Relaxed structures from a DFT study of Nb on Ga's site in Ga3AlAs4 (P-43m)

They can include metastable forms and reference structures, such as a clean host or a free molecule. Learned potentials proposed many of the starting structures, and made any amorphous part.

A periodic cell (Al6As24Ga17Nb, charge +2), relaxed in r2SCAN with forces of up to 0.12 eV/Å left:
48
Lattice="-5.6712 -5.6712 5.6712 -5.6712 5.6712 5.6712 -5.6712 0 -11.3425" pbc="T T T"
As -7.112 1.393 -7.071
Ga -8.457 -2.779 -5.714
Al -5.62 -0.018 -5.647
Ga -8.554 2.891 -5.629
As -9.907 -4.269 -4.263
As -9.928 1.416 -4.25
As -7.067 -1.418 -4.249
As -4.246 1.417 -4.239
Ga -8.442 0.05 -2.878
Nb -11.345 -2.815 -2.827
Ga -2.832 -0.022 -2.836
Ga -11.339 2.851 -2.836
As -9.879 -1.382 -1.387
As -4.247 -1.42 -1.415
As -12.753 1.422 -1.419
As -7.067 1.422 -1.408
As -9.917 4.237 -1.409
Ga -8.457 -2.885 0.046
Al -11.361 0.034 0.032
Al -5.663 -0.013 -0.005
Al -0.05 -0.016 -0.022
Ga -8.492 2.823 0.006
As -12.743 -1.421 1.419
As -7.081 -1.408 1.419
As -9.905 1.414 1.422
As -4.269 1.418 1.423
As -7.09 4.25 1.412
Ga -11.328 -2.837 2.844
Ga -5.676 -2.839 2.824
Ga -8.502 -0.013 2.836
Ga -2.873 -0.049 2.782
Ga -11.313 2.831 2.837
Ga -5.695 2.833 2.832
Ga -14.135 -0.046 2.89
As -7.09 -4.252 4.237
As -12.739 1.421 4.249
As -7.099 1.414 4.249
As -9.927 -1.406 4.251
As -4.269 -1.423 4.256
As -4.276 4.257 4.252
Ga -8.555 -2.887 5.621
Al -5.649 0.032 5.643
Al -11.347 -0.012 5.675
Ga -8.515 2.824 5.659
As -7.13 -1.388 7.062
As -9.938 1.422 7.076
As -7.091 4.235 7.08
Ga -8.567 0.052 8.55

A periodic cell (Al6As24Ga17Nb, atomic moments summing to 1.4 μB), relaxed in r2SCAN with forces of up to 0.12 eV/Å left:
48
Lattice="-5.6712 -5.6712 5.6712 -5.6712 5.6712 5.6712 -5.6712 0 -11.3425" pbc="T T T"
As -7.147 1.348 -7.031
Ga -8.476 -2.841 -5.69
Ga -8.536 2.828 -5.651
Al -5.663 -0.023 -5.649
As -9.87 -4.316 -4.304
As -7.083 -1.43 -4.24
As -9.935 1.413 -4.238
Nb -11.346 -2.831 -2.83
Ga -5.666 -2.832 -2.817
Ga -8.473 0.023 -2.836
Ga -2.832 -0.006 -2.837
Ga -11.34 2.844 -2.834
As -9.863 -1.36 -1.356
As -4.249 -1.414 -1.409
As -12.747 1.415 -1.429
As -7.064 1.432 -1.418
As -9.917 4.254 -1.417
Ga -8.472 -2.839 0.024
Al -11.336 0.027 0.022
Al -5.666 0 0.001
Ga -8.501 2.836 -0.006
As -9.911 -4.259 1.416
As -12.742 -1.434 1.402
As -7.078 -1.406 1.433
As -1.419 -1.419 1.418
As -9.919 1.439 1.431
As -4.253 1.412 1.414
As -7.086 4.256 1.41
Ga -11.326 -2.837 2.822
Ga -5.684 -2.836 2.848
Ga -14.144 -0.031 2.832
Ga -8.504 0.01 2.834
Ga -2.866 -0.036 2.839
Ga -5.668 2.839 2.816
As -9.932 -1.405 4.236
As -7.087 1.438 4.237
As -4.256 4.244 4.242
As -7.097 -4.258 4.254
As -4.27 -1.435 4.271
As -12.752 1.412 4.257
Ga -8.536 -2.837 5.643
Al -11.342 0 5.671
Al -5.674 0.027 5.652
Ga -8.505 2.836 5.673
Al -5.677 5.651 5.652
As -7.148 -1.359 7.028
As -9.943 1.435 7.087
Ga -8.537 0.026 8.506

A periodic cell (Al6As24Ga17Nb, charge -2), relaxed in r2SCAN with forces of up to 0.12 eV/Å left:
48
Lattice="-5.6712 -5.6712 5.6712 -5.6712 5.6712 5.6712 -5.6712 0 -11.3425" pbc="T T T"
As -7.079 -1.396 -9.923
Ga -8.519 -0.001 -8.479
As -9.924 -1.421 -7.07
As -7.123 1.406 -7.051
Ga -8.458 -2.846 -5.692
Al -5.675 0.001 -5.677
Ga -8.536 2.833 -5.668
As -9.884 -4.247 -4.295
As -7.056 -1.415 -4.258
As -9.932 1.419 -4.243
Nb -11.346 -2.828 -2.839
Ga -5.663 -2.823 -2.816
Ga -8.482 0.008 -2.836
Ga -2.825 0.007 -2.845
Ga -11.333 2.845 -2.845
As -9.882 -1.394 -1.402
As -4.242 -1.397 -1.407
As -12.731 1.417 -1.445
As -7.058 1.449 -1.439
As -9.917 4.273 -1.438
Ga -8.473 -2.816 0
Al -16.991 0.011 -0.007
Al -11.307 0.017 -0.019
Al -5.664 0.021 -0.002
Ga -8.504 2.851 -0.025
As -9.896 -4.255 1.4
As -12.739 -1.416 1.377
As -7.068 -1.402 1.429
As -9.92 1.444 1.42
As -4.248 1.421 1.397
As -7.081 4.266 1.397
Ga -11.326 -2.824 2.789
Ga -14.153 -0.001 2.782
Ga -8.503 0.015 2.823
Ga -5.658 2.845 2.811
Ga -5.675 -2.817 2.857
As -7.098 -4.252 4.249
As -9.938 -1.405 4.218
As -7.079 1.436 4.234
As -12.744 1.412 4.258
Ga -8.52 -2.807 5.64
Al -11.333 0.017 5.66
Al -5.678 0.014 5.669
Ga -8.49 2.851 5.676
As -7.116 -1.389 7.048
As -9.94 1.454 7.089
Ga -8.511 0.019 8.48
As -9.934 -1.407 9.916

A periodic cell (Al6As24Ga17Nb, charge -2, atomic moments summing to 1.5 μB), relaxed in r2SCAN:
48
Lattice="-5.6712 -5.6712 5.6712 -5.6712 5.6712 5.6712 -5.6712 0 -11.3425" pbc="T T T"
As -7.08 -1.411 -9.923
As -7.223 1.304 -6.945
Ga -8.469 -2.864 -5.698
Al -11.338 0.013 -5.669
Al -5.673 -0.036 -5.636
Ga -8.552 2.848 -5.647
As -9.893 -4.249 -4.307
As -12.727 -1.413 -4.28
As -7.089 -1.442 -4.237
As -9.936 1.42 -4.229
Ga -5.675 -2.841 -2.82
Ga -8.477 0.018 -2.816
Ga -2.835 0.005 -2.838
Ga -11.341 2.827 -2.832
Nb -11.401 -2.938 -2.745
As -12.737 1.401 -1.45
As -9.886 -1.391 -1.409
As -4.262 -1.403 -1.414
As -7.05 1.464 -1.424
As -9.923 4.269 -1.427
Ga -8.482 -2.819 -0.012
Al -16.999 0.002 -0.01
Al -11.317 0.007 -0.02
Al -5.667 0.024 0
Ga -8.501 2.859 -0.015
As -9.905 -4.261 1.399
As -12.726 -1.428 1.392
As -7.077 -1.398 1.421
As -9.919 1.439 1.417
As -4.253 1.412 1.424
As -7.079 4.27 1.412
Ga -11.301 -2.822 2.812
Ga -14.165 -0.008 2.776
Ga -8.5 0.019 2.825
Ga -5.67 2.84 2.824
Ga -5.693 -2.837 2.852
Ga -2.874 -0.044 2.853
As -9.916 -1.392 4.247
As -7.085 1.434 4.245
As -7.106 -4.259 4.263
As -4.278 -1.446 4.276
As -12.757 1.397 4.251
Ga -8.51 -2.81 5.681
Al -11.339 0.016 5.666
Ga -8.505 2.855 5.67
As -9.943 1.448 7.084
Ga -8.501 -0.004 8.453
As -9.929 -1.415 9.911

A periodic cell (Al6As24Ga17Nb, charge -2, atomic moments summing to 2.3 μB), relaxed in r2SCAN with forces of up to 0.11 eV/Å left:
48
Lattice="-5.6712 -5.6712 5.6712 -5.6712 5.6712 5.6712 -5.6712 0 -11.3425" pbc="T T T"
As -7.085 -1.393 -9.906
As -9.932 -1.46 -7.055
As -7.206 1.332 -6.976
Al -11.329 -5.654 -5.669
Ga -8.448 -2.883 -5.698
Al -5.681 -0.004 -5.652
Ga -8.556 2.807 -5.643
As -9.859 -4.262 -4.315
As -7.078 -1.446 -4.245
As -9.944 1.386 -4.223
Nb -11.389 -2.886 -2.797
Ga -5.683 -2.847 -2.814
Ga -8.48 -0.015 -2.81
Ga -2.844 -0.009 -2.841
Ga -11.338 2.821 -2.838
As -12.719 1.381 -1.455
As -7.097 -4.263 -1.403
As -9.855 -1.416 -1.37
As -4.265 -1.41 -1.406
As -7.063 1.457 -1.425
As -9.925 4.278 -1.433
Ga -8.469 -2.81 0.032
Al -11.303 -0.013 -0.009
Al -5.671 0.023 0.006
Ga -8.508 2.864 -0.017
As -9.913 -4.255 1.411
As -12.749 -1.436 1.383
As -9.918 1.443 1.419
As -4.243 1.421 1.406
As -7.077 4.269 1.404
As -7.053 -1.387 1.459
Ga -11.331 -2.816 2.806
Ga -14.157 0.002 2.789
Ga -8.49 0.04 2.835
Ga -5.659 2.843 2.817
Ga -5.679 -2.836 2.866
Ga -2.882 -0.018 2.869
As -9.942 -1.381 4.21
As -7.106 -4.267 4.252
As -7.073 1.453 4.252
As -4.26 4.245 4.253
Ga -8.533 -2.813 5.632
Al -11.334 0.017 5.661
Al -5.68 -0.005 5.668
Ga -8.494 2.864 5.682
As -7.133 -1.403 7.009
As -9.936 1.446 7.089
Ga -8.512 -0.015 8.472

A periodic cell (Al6As24Ga17Nb, charge -1, atomic moments summing to 0.8 μB), relaxed in r2SCAN with forces of up to 0.11 eV/Å left:
48
Lattice="-5.6712 -5.6712 5.6712 -5.6712 5.6712 5.6712 -5.6712 0 -11.3425" pbc="T T T"
Ga -8.515 -0.038 -8.471
As -9.939 -1.442 -7.069
As -7.116 1.368 -7.034
Ga -8.47 -2.855 -5.688
Al -5.66 -0.025 -5.657
Ga -8.528 2.822 -5.66
As -9.888 -4.299 -4.31
As -12.752 4.251 -4.254
As -7.069 -1.433 -4.247
As -9.927 1.41 -4.241
Nb -11.338 -2.835 -2.837
Ga -8.472 0.01 -2.827
Ga -2.823 -0.007 -2.838
Ga -11.331 2.835 -2.84
As -9.879 -1.379 -1.375
As -4.247 -1.417 -1.414
As -12.741 1.411 -1.439
As -7.051 1.432 -1.425
As -9.913 4.253 -1.425
Ga -8.47 -2.835 0.003
Al -11.33 0.017 0.003
Al -5.66 0 0.003
Ga -8.493 2.836 -0.017
As -9.895 -4.27 1.405
As -12.73 -1.439 1.395
As -7.078 -1.411 1.428
As -9.912 1.432 1.422
As -4.242 1.396 1.418
As -7.075 4.251 1.41
Ga -11.312 -2.844 2.807
Ga -14.152 -0.029 2.796
Ga -8.5 0.004 2.831
Ga -11.333 2.83 2.848
Ga -5.656 2.827 2.814
Ga -5.689 -2.837 2.855
As -9.926 -1.412 4.233
As -12.748 1.399 4.248
As -7.081 1.431 4.238
As -4.253 4.242 4.238
As -7.101 -4.263 4.262
Ga -8.529 -2.828 5.66
Al -11.338 0.001 5.664
Al -5.667 0.017 5.66
Ga -8.498 2.836 5.676
Al -5.666 5.648 5.651
As -7.119 -1.376 7.038
As -9.95 1.442 7.085
Ga -8.527 0.018 8.48

A periodic cell (Al6As24Ga17Nb, charge -1, atomic moments summing to 1.9 μB), relaxed in r2SCAN with forces of up to 0.12 eV/Å left:
48
Lattice="-5.6712 -5.6712 5.6712 -5.6712 5.6712 5.6712 -5.6712 0 -11.3425" pbc="T T T"
As -7.085 -1.4 -9.922
As -7.244 1.298 -6.944
Ga -8.457 -2.857 -5.706
Al -5.678 -0.027 -5.634
Ga -8.56 2.844 -5.636
As -9.847 -4.275 -4.323
As -7.091 -1.438 -4.235
As -9.94 1.414 -4.225
Nb -11.399 -2.959 -2.768
Ga -5.674 -2.839 -2.821
Ga -8.478 0.019 -2.821
Ga -2.838 0.002 -2.838
Ga -11.338 2.841 -2.836
As -12.728 1.407 -1.454
As -9.883 -1.388 -1.417
As -4.256 -1.412 -1.412
As -7.061 1.456 -1.421
As -9.92 4.273 -1.424
Ga -8.49 -2.813 -0.003
Al -16.997 0.003 -0.012
Al -11.315 0.004 -0.018
Al -5.669 0.018 -0.003
Ga -8.504 2.854 -0.009
As -9.911 -4.251 1.406
As -12.732 -1.429 1.393
As -7.076 -1.403 1.423
As -9.92 1.437 1.421
As -4.252 1.418 1.414
As -7.082 4.267 1.409
Ga -11.316 -2.825 2.823
Ga -5.689 -2.841 2.848
Ga -14.148 -0.014 2.802
Ga -8.496 0.021 2.83
Ga -2.887 -0.042 2.847
Ga -5.665 2.845 2.82
As -9.919 -1.396 4.242
As -7.077 1.439 4.242
As -7.104 -4.258 4.259
As -4.277 -1.451 4.277
As -12.757 1.409 4.259
Ga -8.511 -2.812 5.666
Al -11.335 0.013 5.669
Al -5.67 0.011 5.671
Ga -8.497 2.85 5.671
As -7.087 -1.392 7.056
As -9.934 1.443 7.086
Ga -8.505 0.006 8.475
As -9.924 -1.414 9.909

A periodic cell (Al6As24Ga17Nb, charge +1, atomic moments summing to 0.8 μB), relaxed in r2SCAN with forces of up to 0.14 eV/Å left:
48
Lattice="-5.6712 -5.6712 5.6712 -5.6712 5.6712 5.6712 -5.6712 0 -11.3425" pbc="T T T"
As -7.138 1.358 -7.075
Ga -8.471 -2.817 -5.701
Al -5.63 -0.017 -5.662
Ga -8.53 2.854 -5.647
As -9.869 -4.305 -4.266
As -7.066 -1.423 -4.26
As -9.924 1.414 -4.253
Ga -8.439 0.045 -2.87
Nb -11.338 -2.823 -2.829
Ga -2.823 -0.02 -2.842
Ga -11.335 2.843 -2.839
As -9.842 -1.366 -1.4
As -4.243 -1.423 -1.422
As -12.748 1.416 -1.424
As -7.053 1.429 -1.422
As -9.908 4.238 -1.415
Ga -8.459 -2.869 0.024
Al -11.342 0.017 0.012
Al -5.66 -0.01 -0.011
Ga -8.484 2.825 -0.004
As -9.905 -4.262 1.419
As -12.731 -1.434 1.408
As -7.079 -1.409 1.415
As -9.901 1.415 1.414
As -4.261 1.407 1.419
As -7.076 4.246 1.412
Ga -11.312 -2.84 2.829
Ga -5.687 -2.839 2.831
Ga -2.869 -0.054 2.808
Ga -8.496 -0.006 2.831
Ga -11.316 2.829 2.829
Ga -5.671 2.833 2.833
Ga -14.131 -0.047 2.859
As -7.092 -4.26 4.245
As -9.919 -1.41 4.245
As -12.733 1.411 4.246
As -7.087 1.416 4.245
As -4.272 -1.439 4.26
As -4.257 4.256 4.254
Ga -8.541 -2.871 5.637
Al -11.336 -0.008 5.673
Al -5.657 0.015 5.654
Ga -8.505 2.825 5.659
Al -5.697 5.656 5.657
As -7.153 -1.374 7.066
As -9.942 1.434 7.08
As -7.089 4.237 7.08
Ga -8.555 0.047 8.524

A periodic cell (Al12As48Ga35Nb, charge +2), relaxed in r2SCAN:
96
Lattice="5.6712 11.3425 5.6712 5.6712 5.6712 -11.3425 -5.6712 11.3425 -5.6712" pbc="T T T"
Ga 2.875 16.967 -14.129
As 4.244 12.757 -12.757
As 1.409 15.58 -12.755
As 4.258 24.11 -12.749
Ga 2.849 14.182 -11.328
Al 0.031 16.993 -11.315
Ga 2.886 19.799 -11.289
As 4.222 9.939 -9.94
As 1.411 12.762 -9.934
As 7.084 12.785 -9.927
As -1.422 15.597 -9.932
As 4.255 15.608 -9.923
As 1.41 18.433 -9.905
As 4.259 21.283 -9.917
As 7.085 24.1 -9.925
Nb 5.667 8.514 -8.506
Ga 0.004 14.191 -8.503
Ga 5.67 14.201 -8.504
Ga 2.842 17.012 -8.494
Ga 5.67 19.836 -8.507
Ga 2.83 22.683 -8.495
Ga 5.669 25.502 -8.506
Ga 2.788 11.394 -8.449
As 4.22 7.079 -7.076
As 1.388 9.93 -7.085
As 7.116 9.94 -7.076
As -1.416 12.753 -7.098
As 4.258 12.782 -7.083
As 1.414 15.602 -7.084
As 7.086 15.605 -7.086
As 4.248 18.439 -7.084
As 1.412 21.273 -7.084
As 7.079 21.283 -7.093
As 4.252 24.101 -7.084
Al -0.007 11.36 -5.653
Ga -2.789 14.231 -5.722
Ga 2.83 14.194 -5.66
Ga 8.491 14.177 -5.679
Al 0.012 17.032 -5.674
Al 5.654 17.008 -5.681
Al 11.306 16.989 -5.698
Ga 8.453 19.795 -5.729
Ga 2.829 19.855 -5.671
Al 5.659 22.683 -5.666
Ga 2.785 8.562 -5.62
Al 5.638 11.371 -5.644
As -1.417 9.917 -4.258
As -4.23 12.752 -4.268
As 1.419 12.767 -4.252
As 7.093 12.756 -4.251
As -1.397 15.603 -4.256
As 9.926 15.581 -4.254
As 7.06 18.433 -4.254
As 4.244 21.274 -4.254
As 1.407 7.082 -4.248
As 4.254 9.934 -4.238
As 4.253 15.604 -4.249
As 1.419 18.439 -4.249
Ga 8.452 16.965 -2.885
Ga -2.79 17.068 -2.887
Ga 2.848 5.683 -2.836
Ga 0.005 8.513 -2.819
Ga 5.668 8.514 -2.818
Ga 2.831 11.359 -2.823
Ga 0.019 14.187 -2.832
Ga 5.658 14.173 -2.843
Ga 2.831 17.018 -2.834
Ga -0.001 19.856 -2.841
Ga 5.644 19.852 -2.837
Ga 2.822 22.689 -2.844
As 1.411 4.26 -1.433
As 4.253 7.093 -1.412
As 1.418 9.934 -1.414
As -1.397 12.761 -1.419
As 4.253 12.766 -1.411
As 1.419 15.603 -1.414
As 7.075 15.592 -1.41
As 4.246 18.434 -1.416
As 1.418 21.271 -1.413
Al 0.034 5.703 -0.024
Ga 2.846 8.524 -0.005
Al 0.012 11.342 0.012
Al 5.668 11.346 -0.003
Ga 2.836 14.185 0
Ga 8.504 14.174 -0.004
Al 0.005 17.012 -0.003
Al 5.66 17.021 -0.006
Ga 2.827 19.843 0.002
As 4.258 9.933 1.418
As 1.421 12.767 1.417
As 7.084 12.761 1.409
As 4.254 15.604 1.412
Ga 2.827 11.336 2.825
Ga 5.671 14.182 2.811
Ga 2.836 17.012 2.828
As 4.26 12.76 4.232

A periodic cell (Al12As48Ga35Nb, atomic moments summing to 1.4 μB), relaxed in r2SCAN:
96
Lattice="5.6712 11.3425 5.6712 5.6712 5.6712 -11.3425 -5.6712 11.3425 -5.6712" pbc="T T T"
Ga 0.001 14.178 -14.175
As 1.415 15.597 -12.755
Ga 2.836 14.18 -11.34
Al -0.004 16.995 -11.322
Al 5.669 17.012 -11.341
Ga 2.857 19.849 -11.32
As 4.202 9.968 -9.971
As 1.402 12.772 -9.933
As 7.087 12.758 -9.924
As -1.421 15.585 -9.915
As 4.255 15.597 -9.923
As 1.416 18.428 -9.923
As 7.086 18.425 -9.924
As 4.267 21.272 -9.913
As 7.088 24.101 -9.923
Nb 5.669 8.505 -8.507
Ga -2.833 11.341 -8.508
Ga 2.807 11.363 -8.507
Ga -0.001 14.179 -8.505
Ga 5.671 14.176 -8.503
Ga 2.834 17.011 -8.505
Ga 5.671 19.841 -8.505
Ga 2.834 22.685 -8.502
Ga 8.505 22.682 -8.507
As 1.413 9.923 -7.086
As -1.4 12.749 -7.097
As 4.251 12.756 -7.087
As 1.415 15.595 -7.087
As 7.087 15.595 -7.085
As 4.253 18.426 -7.086
As 9.923 18.426 -7.087
As 1.413 21.268 -7.087
As 7.072 21.27 -7.097
As 4.253 24.103 -7.086
As 4.201 7.037 -7.04
As 7.134 9.971 -7.042
Ga -2.834 8.504 -5.669
Al 0.004 11.338 -5.668
Al 5.671 11.359 -5.652
Ga -2.812 14.174 -5.694
Ga 2.833 14.174 -5.672
Ga 8.508 14.177 -5.668
Al -0.002 17.009 -5.674
Al 5.668 17.01 -5.67
Ga 2.834 19.847 -5.674
Ga 8.479 19.843 -5.691
Al 5.666 22.684 -5.671
Ga 2.81 8.503 -5.646
As -1.402 9.912 -4.256
As 4.252 9.926 -4.254
As -4.207 12.708 -4.302
As 1.415 12.757 -4.252
As -1.415 15.596 -4.256
As 4.25 15.595 -4.256
As 9.926 15.594 -4.254
As 1.419 18.421 -4.262
As 7.082 18.423 -4.252
As 4.253 21.266 -4.257
As 1.402 7.079 -4.236
As 7.085 12.77 -4.24
Ga 0 2.832 -2.831
Ga 2.834 5.667 -2.83
Ga 0.001 8.505 -2.826
Ga 5.668 8.505 -2.836
Ga -2.812 11.319 -2.834
Ga 2.831 11.336 -2.833
Ga 0.001 14.177 -2.833
Ga 5.654 14.173 -2.83
Ga -2.812 17.035 -2.835
Ga 2.836 17.01 -2.834
Ga 8.48 16.982 -2.831
Ga 0.011 19.846 -2.849
Ga 5.668 19.847 -2.836
As 1.414 4.253 -1.413
As -1.423 7.095 -1.422
As 4.252 7.086 -1.415
As 1.415 9.924 -1.41
As -1.414 12.758 -1.414
As 4.245 12.751 -1.412
As 1.416 15.596 -1.413
As 7.064 15.581 -1.407
As -1.4 18.445 -1.415
As 4.253 18.428 -1.416
As 1.421 21.256 -1.429
Al -0.004 5.687 -0.014
Ga 2.835 8.504 0.003
Al 5.669 11.34 0.001
Ga 2.833 14.175 0.005
Ga 8.502 14.174 0.002
Al 0.003 17.015 0.001
Al 5.664 17.013 0.006
Al 0 22.662 -0.02
As 4.255 9.924 1.415
As 7.085 12.755 1.419
As 4.253 15.594 1.42
Ga 2.835 11.338 2.836

A periodic cell (Al12As48Ga35Nb, charge -1, atomic moments summing to 1.9 μB), relaxed in r2SCAN:
96
Lattice="5.6712 11.3425 5.6712 5.6712 5.6712 -11.3425 -5.6712 11.3425 -5.6712" pbc="T T T"
Ga 0.007 14.178 -14.173
Ga 2.838 22.679 -14.152
As 1.42 15.594 -12.754
As 4.242 18.419 -12.758
Ga -2.837 14.176 -11.332
Ga 2.833 14.167 -11.348
Al 0.002 16.988 -11.323
Ga 2.837 19.863 -11.339
As 4.142 10.059 -10.05
As 7.087 12.744 -9.923
As 1.385 12.78 -9.93
As -1.415 15.579 -9.907
As 4.253 15.589 -9.926
As 1.419 18.423 -9.927
As 7.081 18.416 -9.924
As 4.265 21.271 -9.918
Nb 5.567 8.57 -8.578
Ga 0.01 8.502 -8.509
Ga -2.825 11.335 -8.503
Ga 2.795 11.372 -8.51
Ga -0.015 14.171 -8.496
Ga 5.67 14.167 -8.507
Ga 2.831 17.007 -8.507
Ga 5.664 19.848 -8.514
Ga 2.84 22.684 -8.502
Ga 8.506 22.682 -8.506
As 1.429 9.914 -7.083
As 7.1 9.923 -7.072
As -1.401 12.741 -7.085
As 4.253 12.747 -7.086
As 1.411 15.59 -7.085
As 7.088 15.587 -7.086
As 4.259 18.42 -7.089
As 9.924 18.42 -7.08
As 1.411 21.261 -7.091
As 7.067 21.261 -7.105
As 4.252 24.103 -7.083
As 4.249 7.018 -7.041
Ga -2.823 8.502 -5.672
Ga 2.833 8.46 -5.667
Al -5.652 11.327 -5.672
Al 0.012 11.324 -5.674
Al 5.688 11.334 -5.67
Ga -2.841 14.134 -5.663
Ga 2.834 14.169 -5.674
Ga 8.517 14.171 -5.665
Al -0.011 16.998 -5.669
Al 5.676 17.006 -5.666
Ga 2.833 19.839 -5.677
Ga 8.48 19.848 -5.694
Al 5.668 22.68 -5.673
As -1.393 9.909 -4.267
As 4.25 9.914 -4.266
As 1.418 12.749 -4.253
As -1.43 15.587 -4.256
As 4.253 15.587 -4.256
As 9.929 15.593 -4.252
As 1.415 18.417 -4.261
As 7.092 18.417 -4.253
As 4.255 21.257 -4.258
As 1.411 7.066 -4.24
As -4.241 12.717 -4.249
As 7.085 12.76 -4.246
Ga 0.005 8.503 -2.856
Ga -2.827 11.319 -2.852
Ga 0.001 2.826 -2.824
Ga 2.831 5.646 -2.83
Ga 5.665 8.494 -2.843
Ga 2.835 11.321 -2.839
Ga -0.014 14.163 -2.836
Ga 5.664 14.168 -2.829
Ga 2.836 17.003 -2.835
Ga 8.501 16.991 -2.812
Ga 0.012 19.844 -2.841
As 1.418 4.24 -1.401
As -1.414 7.11 -1.445
As 4.247 7.077 -1.416
As 1.412 9.914 -1.417
As 4.247 12.745 -1.417
As 1.414 15.584 -1.418
As 7.069 15.58 -1.407
As -1.398 18.435 -1.416
As 4.259 18.422 -1.421
As 1.424 21.254 -1.426
Al 0 5.699 -0.035
Ga 2.83 8.495 0.006
Al -0.008 11.335 -0.009
Al 5.673 11.337 0.001
Ga 2.831 14.164 0.004
Al 0.009 17.011 0.003
Al 5.666 17.005 0.007
As 4.258 9.917 1.411
As 7.089 12.75 1.422
As 4.251 15.585 1.421
As 1.422 18.429 1.414
Ga 2.84 11.333 2.838

A periodic cell (Al12As48Ga35Nb, charge +1, atomic moments summing to 0.7 μB), relaxed in r2SCAN:
96
Lattice="5.6712 11.3425 5.6712 5.6712 5.6712 -11.3425 -5.6712 11.3425 -5.6712" pbc="T T T"
As 4.244 12.753 -12.751
As 1.412 15.585 -12.754
Ga 2.839 14.179 -11.33
Al 0.011 17.002 -11.332
Ga 2.877 19.824 -11.301
As 4.191 9.944 -9.943
As 1.401 12.771 -9.929
As 7.087 12.77 -9.924
As -1.427 15.599 -9.932
As 4.255 15.602 -9.923
As 1.409 18.431 -9.922
As 4.271 21.277 -9.912
As 7.087 24.1 -9.923
Nb 5.668 8.503 -8.504
Ga -2.838 11.348 -8.507
Ga 2.796 11.381 -8.478
Ga 0 14.194 -8.507
Ga 5.673 14.188 -8.504
Ga 2.835 17.013 -8.505
Ga 5.673 19.835 -8.505
Ga 2.833 22.681 -8.503
Ga 5.67 25.51 -8.505
As 4.181 7.067 -7.067
As 1.395 9.927 -7.088
As 7.148 9.944 -7.068
As -1.403 12.756 -7.097
As 4.255 12.769 -7.086
As 1.419 15.599 -7.086
As 7.09 15.6 -7.086
As 4.247 18.431 -7.088
As 1.415 21.271 -7.084
As 7.072 21.277 -7.095
As 4.252 24.099 -7.089
Ga -2.837 8.504 -5.664
Al -0.002 11.347 -5.658
Al 5.655 11.354 -5.661
Ga -2.793 14.21 -5.708
Ga 2.833 14.182 -5.665
Ga 8.504 14.174 -5.677
Al 0.009 17.023 -5.674
Al 5.66 17.009 -5.68
Al 11.326 17 -5.679
Ga 2.831 19.849 -5.672
Ga 8.463 19.821 -5.708
Al 5.661 22.685 -5.667
Ga 2.788 8.534 -5.63
As 4.256 9.926 -4.25
As -4.191 12.741 -4.274
As 1.417 12.761 -4.251
As 7.09 12.756 -4.256
As -1.4 15.603 -4.254
As 4.251 15.601 -4.256
As 9.924 15.587 -4.254
As 1.419 18.434 -4.252
As 7.067 18.426 -4.256
As 4.245 21.273 -4.256
As 1.399 7.075 -4.242
As -1.404 9.909 -4.249
Ga 8.458 16.97 -2.86
Ga -2.798 17.053 -2.859
Ga 2.839 5.677 -2.832
Ga 0.005 8.5 -2.815
Ga 5.671 8.509 -2.828
Ga -2.799 11.303 -2.806
Ga 2.833 11.345 -2.832
Ga 0.013 14.183 -2.829
Ga 5.651 14.165 -2.844
Ga 2.836 17.016 -2.835
Ga 5.652 19.849 -2.84
Ga 0.01 19.86 -2.838
As 1.41 4.256 -1.421
As 4.255 7.09 -1.414
As 1.419 9.928 -1.412
As -1.402 12.757 -1.414
As 4.248 12.754 -1.413
As 1.422 15.602 -1.412
As 7.063 15.578 -1.415
As -1.399 18.443 -1.413
As 4.248 18.432 -1.414
As 1.423 21.275 -1.409
Al 0.016 5.685 -0.007
Ga 2.841 8.513 -0.001
Al 0.008 11.34 0.009
Al 5.669 11.342 -0.001
Ga 2.836 14.177 0.001
Ga 8.502 14.172 -0.006
Al 0.006 17.013 -0.001
Al 5.658 17.011 -0.004
As 4.257 9.928 1.418
As 1.423 12.757 1.42
As 7.086 12.759 1.415
As 4.252 15.597 1.417
Ga 2.837 11.338 2.835
Ga 5.67 14.177 2.827
Ga 2.834 17.01 2.833
As 4.259 12.76 4.252

A periodic cell (Al6As24Ga17Nb, charge +2), relaxed in HSE06 with forces of up to 0.17 eV/Å left:
48
Lattice="-5.6712 -5.6712 5.6712 -5.6712 5.6712 5.6712 -5.6712 0 -11.3425" pbc="T T T"
As -7.092 1.406 -7.092
Ga -8.468 -2.784 -5.706
Al -11.313 0.028 -5.696
Al -5.615 -0.009 -5.654
Ga -8.542 2.887 -5.638
As -7.065 -1.414 -4.26
As -9.922 1.42 -4.255
As -9.93 -4.253 -4.241
Ga -8.451 0.042 -2.882
Nb -11.346 -2.809 -2.825
Ga -2.832 -0.019 -2.837
Ga -11.339 2.845 -2.838
Ga -5.662 2.832 -2.823
As -9.897 -1.397 -1.398
As -4.244 -1.424 -1.415
As -12.757 1.425 -1.415
As -7.078 1.415 -1.409
As -9.921 4.239 -1.414
Ga -8.457 -2.887 0.04
Al -11.37 0.028 0.027
Al -5.664 -0.014 -0.011
Al -0.052 -0.007 -0.016
Ga -8.499 2.824 0.005
As -9.917 -4.25 1.433
As -12.747 -1.419 1.426
As -7.081 -1.408 1.415
As -9.912 1.408 1.417
As -4.275 1.419 1.418
As -7.091 4.246 1.414
Ga -5.674 -2.841 2.821
Ga -8.503 -0.012 2.835
Ga -2.871 -0.037 2.778
Ga -11.314 2.834 2.832
Ga -5.692 2.833 2.836
Ga -14.139 -0.034 2.894
As -7.091 -4.25 4.237
As -9.929 -1.405 4.254
As -4.265 -1.421 4.251
As -12.73 1.421 4.25
As -7.095 1.409 4.253
As -4.276 4.259 4.26
Ga -8.553 -2.886 5.626
Al -11.347 -0.013 5.681
Ga -8.509 2.823 5.665
As -7.11 -1.403 7.073
As -9.93 1.414 7.08
As -7.088 4.24 7.084
Ga -8.556 0.041 8.553
